| compound | method | activation entropy at 298 K and 1 bar (from separated reactants, singlet path) [J/(mol K)] | zero-point contribution to the activation enthalpy (from separated reactants, singlet path) [kJ/mol] |
|---|---|---|---|
| gas-phase oxidative addition NbHCp2 + H2O → NbH2Cp2(OH) | ωB97X-D3(BJ) | -165.3 | 2.2 |